Computed values

1. PdCo3GeSi3 [R3]: DFT-PBE ΔHf -0.40 eV atom⁻¹
2. Li2BiAsO6 [P4/m]: WC (remark: doubtful: it includes the strain energy of another functional's geometry) ΔHf -1.05 eV atom⁻¹
3. TaSiC2 [R3m]: LAK (remark: doubtful: it includes the strain energy of another functional's geometry) ΔHf 0.03 eV atom⁻¹
4. TaHfTe4 [P2/m]: DFT (LDA) (remark: doubtful: it includes the strain energy of another functional's geometry) ΔHf -0.53 eV atom⁻¹